Simulation summary

crystal, symmetry, method, density ρ [g/cm³], decomposition energy (negative if stable) [meV atom⁻¹], cohesion energy [eV atom⁻¹], DOS at the Fermi level [per eV per atom]
TaVCrB2, "I4/m, No. 87", r2SCAN meta-GGA, 9.72, 58, 6.37, 0.26